First-principles data

Task: estimate the SOGGA result for Pb₆S₂Se₃Te in No. 12 (remark: doubtful: it includes the strain energy of another functional's geometry).
Answer: formation energy from the elements -0.46 eV/atom

Q: What does rVV10 give for WTaS₂Se₂ in No. 8?
A: The formation energy from the elements is -0.80 eV/atom.

Task: estimate the PBEsol result for InAl₃Au₄Ti₄ in No. 44.
Answer: formation energy from the elements -0.48 eV/atom

Task: estimate the r²SCAN result for Co₄MoNbTi₆ in No. 139.
Answer: formation energy from the elements -0.19 eV/atom

Task: estimate the r²SCAN result for SnFe₂Sr₃O₉ in No. 164.
Answer: formation energy from the elements -2.31 eV/atom

Q: What does vdW-DF3-opt2 give for Zn₂Zr₄S in No. 12 (remark: doubtful: it includes the strain energy of another functional's geometry)?
A: The formation energy from the elements is -0.68 eV/atom.

Task: estimate the PBEsol result for WSnZnO₆ in No. 163.
Answer: formation energy from the elements -1.83 eV/atom

Q: What does PBEsol give for Cu₅Pt₂Ge in No. 55?
A: The formation energy from the elements is -0.19 eV/atom.

Q: What does MACE-MPA-0 (machine-learned potential) give for Ta₄Li₃CsS₁₂ in No. 204?
A: The formation energy from the elements is -0.89 eV/atom.

Q: What does r2SCAN+D3(BJ) give for PtLaI in No. 164?
A: The formation energy from the elements is -1.57 eV/atom.

Task: estimate the HSE06 result for Zr6C5O in C2/m (remark: doubtful: it includes the strain energy of another functional's geometry).
Answer: formation energy from the elements -1.37 eV/atom

Task: estimate the PBEsol result for CdMg₂N₂ in No. 139.
Answer: formation energy from the elements -0.35 eV/atom

Q: What does LDA give for MgPb2HgSe4 in I-42m?
A: The formation energy from the elements is -0.46 eV/atom.

Q: What does SevenNet-l3i5 (machine-learned potential) give for AlGaSc₂As₄ in No. 38?
A: The formation energy from the elements is -0.57 eV/atom.

Q: What does PET-OMat-S (machine-learned potential) give for YLa₅P₂As₄ in No. 12?
A: The formation energy from the elements is -1.56 eV/atom.

Q: What does mBEEF give for GaPbBO₄ in No. 62 (remark: doubtful: it includes the strain energy of another functional's geometry)?
A: The formation energy from the elements is -2.09 eV/atom.

Task: estimate the LAK result for Ir₅Hf₃ in No. 55 (remark: doubtful: it includes the strain energy of another functional's geometry).
Answer: formation energy from the elements -1.01 eV/atom

Task: estimate the PBEsol result for Fe5Ni4Ir2Ga in P1.
Answer: formation energy from the elements -0.09 eV/atom

Task: estimate the MS-PBEl result for NaCl-type plutonium monobismuthide (remark: not the ground state; doubtful: it includes the strain energy of another functional's geometry).
Answer: formation energy from the elements -0.44 eV/atom
Experimentally, it has a formation enthalpy of -117 kJ/mol, or -0.60631 eV/atom (298 K).

Q: What does HSE06 give for Tl5Br4I in C2/m?
A: The formation energy from the elements is -0.94 eV/atom.

Q: What does HSE06 give for Y3Rh2Sn in P4/mmm (remark: doubtful: it includes the strain energy of another functional's geometry)?
A: The formation energy from the elements is -0.94 eV/atom.

Task: estimate the MACE-MPA-0 (machine-learned potential) result for Co₈Nb₃Ta in No. 44.
Answer: formation energy from the elements -0.18 eV/atom

Q: What does r2SCAN+rVV10 give for red lead (Pb₃O₄)?
A: The formation energy from the elements is -1.20 eV/atom.
As measured, Pb3O4 (P42/mbc) has a formation enthalpy of -718.4 kJ/mol (298.15 K).

Q: What does PBEsol give for Au12InSb3 in Fmm2?
A: The formation energy from the elements is -0.01 eV/atom.

Q: What does r²SCAN give for AgSi₂Bi₂As in No. 9?
A: The formation energy from the elements is 0.28 eV/atom.

Q: What does PBEsol give for Pt₅PdGe₃ in No. 38?
A: The formation energy from the elements is -0.43 eV/atom.

Task: estimate the HSE06 result for ZnCdMgTe₃ in No. 8.
Answer: formation energy from the elements -0.74 eV/atom

Task: estimate the LDA result for sodium azide in No. 166 (remark: doubtful: it includes the strain energy of another functional's geometry).
Answer: formation energy from the elements -0.31 eV/atom
Experimentally, it has a formation enthalpy of 21.25 kJ/mol (298 K).

Q: What does PBEsol give for Y₃GeTe₂ in No. 164?
A: The formation energy from the elements is -1.31 eV/atom.

Q: What does r²SCAN give for an ultrathin sheet of ZrHf₂S₃Se₃ in No. 157 (1L nanosheet) (remark: doubtful: it includes the strain energy of another functional's geometry)?
A: The formation energy from the elements is -1.68 eV/atom.

Task: estimate the HSE06 result for VTiW₂O₈ in No. 44 (remark: doubtful: it includes the strain energy of another functional's geometry).
Answer: formation energy from the elements -2.27 eV/atom

Task: estimate the BEEF-vdW result for inverse perovskite Sr₃GeO in No. 62 (remark: doubtful: it includes the strain energy of another functional's geometry).
Answer: formation energy from the elements -1.46 eV/atom